{"formula": "monoclinic palladium gold telluride (Pd₅Au₂Te)", "sg": "C2/m", "case": "substitutional Ag impurity at the Pd site (next to 8 Pd and 4 Te), 1 in every 20 substituted", "xc": "hybrid DFT (HSE06)", "ΔE_sub [eV]": 0.15}